Simulation summary

loss of a neutral S atom from gaseous OsS⁻ to give Os⁻ by ωB97M-V//ωB97X-D3(BJ) (remark: not checked against measurements; includes a large, rough spin-orbit shift) => fragmentation energy at 0 K 5.29 eV
amorphous InGaZnO4 cooled from the melt at 3 K/ps, In atom (bonded to 5 O; 3.86 Å from the defect) at interstitial H (charge +1; as a hydroxyl; nearest metals Zn at 2.4 Å, Zn at 2.5 Å, In at 2.6 Å, In at 2.8 Å and Ga at 3.3 Å) by HSE06 on r2SCAN geometries (remark: such values missed their lab check, which had only other elements; a learned potential made the glass) => ¹¹⁵In quadrupolar coupling constant C_Q -326 MHz
4H-silicon carbide (space group P63mc), C-site K, on the 2b site with 4 Si neighbours at a mean 1.88 Å by r2SCAN with HSE06 band edges (remark: a lower state may be missing; the host's gap may be too narrow) => (1+/2+) level relative to the valence band maximum 1.45 eV, (1+/2+) level's depth below the conduction band minimum 1.69 eV
non-crystalline In–Ga–Zn oxide with [In]:[Ga]:[Zn] = 4:2:3, H atom (of a hydroxyl; nearest O at 1.010 and 1.66 Å; its O has Ga at 1.93 Å (which has 4 O), In at 2.28 Å (6 O)) at interstitial H (charge +1; as a hydroxyl; nearest metals Ga at 2.4 Å, In at 2.7 Å, Ga at 2.8 Å, In at 2.8 Å and In at 2.8 Å) by r²SCAN (remark: such values missed their lab check, which had only other elements; a learned potential made the glass) => C_Q (e²qQ/h) of ²H 0.171 MHz, η (EFG) 0.05